When Ta(CH3)3Cl2 adsorbed on Si-terminated TaSi2(10-12) precovered with 17.7 Ta per nm² (1.53 nm² cell) is calculated with rev-vdW-DF2 (remark: the surface itself rearranges; it may split as it lands; the layer has a lower arrangement that the search missed), the shortest bond from adsorbate Ta to surface Ta is 2.71 Å, the shortest bond from adsorbate C to surface Ta is 2.26 Å, the shortest bond from adsorbate H to surface Ta is 2.03 Å, the shortest bond from adsorbate Cl to surface Ta is 2.42 Å, the longest Ta-C bond length within the adsorbate is 2.58 Å and the Ta-H bond length within the adsorbate is 2.15 Å.